Calculated properties

Q: What does r²SCAN+rVV10 with HSE06 band edges give for the point defect Cu_{Mg} in Cu2MgSnTe4 (#121) (optimal growth conditions for forming the defect)?
A: The formation energy with Fermi level at valence band top (charge 0) is 0.34 eV and the formation energy with Fermi level at valence band top (charge -1) is 0.46 eV.